HSE06 hybrid DFT gives the Al–Y complex (Al$_\text{Ge}$–Y$_\text{Ge}$) in alpha-quartz GeO$_{2}$ [P3$_{1}$21, No. 152] (remark: Al_Ge–Y_Ge can rearrange into a lower defect; the host may rearrange around Al_Ge–Y_Ge(+2)) a metastable transition level above valence band (+2/+1) of 0.36 eV and a metastable transition level below conduction band (+2/+1) of 5.11 eV.
r²SCAN+rVV10 predicts that HgCd7Te8 [F-43m] has a formation energy of -0.47 eV/atom.
r2SCAN meta-GGA predicts that KHoP$_{4}$O$_{12}$(110) surface [C2/c, No. 15] (O-terminated, with Ho beneath) has a surface energy of 0.61 J/m2.
HSE06 hybrid DFT gives C$_{26}$H$_{22}$Bi$_{2}$Br$_{6}$S$_{4}$(-113) surface [P-1, No. 2] (terminated by Br (out of H$_{4}$Br), with H, H$_{2}$S, 4 H (out of H$_{4}$Br) and 2 C beneath, from the bulk band edges) an electron affinity of 3.40 eV.
HSE06 hybrid DFT gives the F–Hf complex (F$_\text{O}$–Hf$_\text{Zr}$) in monoclinic ZrO$_{2}$ [P2$_{1}$/c, No. 14] a net spin moment (charge +1) of 0 μB and a net spin moment (charge 0) of 1 μB.
r²SCAN with HSE06 band edges gives a vacant Ca site in dolomite CaMg(CO$_{3}$)$_{2}$ a unpaired electrons (charge -1) of 1 and a unpaired electrons (charge -2) of 0.00.
r2SCAN meta-GGA gives MgTi$_{2}$(PO$_{4}$)$_{3}$ [R-3c, No. 167] a magnetisation of 0.053 T.
r2SCAN meta-GGA gives Fe$_{3}$Co(101) surface [Immm, No. 71] (Fe-terminated, with Fe and Co beneath) a work function of 3.84 eV.
r²SCAN+rVV10 predicts that a chemically disordered alloy of Hg$_{0.629}$Mg$_{0.371}$Te [F-43m, No. 216] has a mean nearest neighbour distances (Hg–Te) of 2.83 Å and a mean nearest neighbour distances (Mg–Te) of 2.78 Å.
r2SCAN meta-GGA gives MnAlSi(001) surface [I4mm, No. 107] (Al-terminated, with Mn beneath, from the bulk band edges) an electron affinity of 2.70 eV.
r2SCAN meta-GGA gives a neutral vacant Ta site in TaRhGe [Pnma, No. 62] (Ta-rich) a unrelaxed formation energy of 2.94 eV and a change of net moment of 0.0 μB.
HSE06 hybrid DFT predicts that Al on Mg's site in Na6MgS4 [P63mc] has a transition level above valence band (+1/0) of 3.49 eV and a transition level below conduction band (+1/0) of 0.07 eV.
r2SCAN meta-GGA predicts that PrCuIn(11-21) surface [P-62m, No. 189] (terminated by 2 Cu, with 2 Pr beneath) has a work function of 3.24 eV.
r2SCAN meta-GGA gives the (101) surface of D023 MnPd3 [I4/mmm] (ending in Pd over Pd, Pd, Pd and Pd and, on the other side, ending in Mn over Pd and Mn) a mean surface energy of 1.84 J/m² and a mean tensile surface stress averaged over directions of 1.5 N/m.
r2SCAN meta-GGA gives Co$_{2}$Ir$_{3}$(10-11) surface [R-3m, No. 166] (Ir-terminated, with Ir and Ir beneath) a work function of 5.10 eV.
HSE06 hybrid DFT gives the (001) surface of NaCr3O8 [C2/m] (ending in half a plane of Na over O, from the bulk band edges) an electron affinity of 3.66 eV.
r²SCAN with HSE06 band edges gives antisite Ag on the Zn sublattice in AgZnAsO$_{4}$ [I-4, No. 82] (remark: further charges may be stable) a zero phonon line (electron capture at charge 0) of 1.42 eV, a relaxation energy (electron capture at charge 0) of 0.74 eV, a mean phonon energy (electron capture at charge 0) of 52 meV, a classical barrier to nonradiative capture (electron capture at charge 0) of 0.16 eV, an emission peak if radiative (electron capture at charge 0) of 0.69 eV and an emission width at 300 K (electron capture at charge 0) of 0.53 eV.
r2SCAN meta-GGA gives a chemically disordered alloy of Y$_{5}$Si$_{1.5}$In$_{1.5}$ [P6$_{3}$/mcm, No. 193] a volume of 27.1 Å³/atom.
r²SCAN+rVV10 with HSE06 band edges predicts that Zr on Er's site in CsErCdTe3 [Cmcm] has an emission width at 300 K (hole capture at charge 0) of 0.28 eV.
r²SCAN+rVV10 gives the (11-20) surface of HgGa4As4Se [R3m] (ending in HgGa4As4Se over HgGa4As4Se, from the bulk band edges) an electron affinity of 4.59 eV.
r²SCAN with HSE06 band edges gives a vacant S site in orthorhombic AgInS$_{2}$ (4a site (0.09, 0.13, 0.38), most favorable growth conditions for the defect) a formation energy with Fermi level in mid gap of 1.35 eV.
HSE06 hybrid DFT gives a Ba interstitial in Ba$_{2}$Si$_{3}$O$_{8}$ [P2$_{1}$/c, No. 14] (remark: further charges may be stable) a transition level above valence band (+2/+1) of 5.45 eV and a transition level below conduction band (+2/+1) of 0.85 eV.
DD-RSH-CAM predicts that S vacancy in Mg4Se3S [Pmn21] (remark: further charges may be stable) has a transition level above valence band (+2/0) of 2.74 eV, a transition level below conduction band (+2/0) of 2.07 eV, a transition level above valence band (0/-1) of 4.62 eV and a transition level below conduction band (0/-1) of 0.19 eV.
PBE0 predicts that the Ba–H complex (Ba$_\text{Hf}$–H$_\text{i}$) in monoclinic HfO$_{2}$ has a transition level above valence band (-1/-3) of 4.73 eV.